Simulation summary

* ZnCd₆S₇ (#160): DFT-r2SCAN minimum optical phonon frequency ω_min at the Γ point (imaginary modes negative) 22.85 cm-1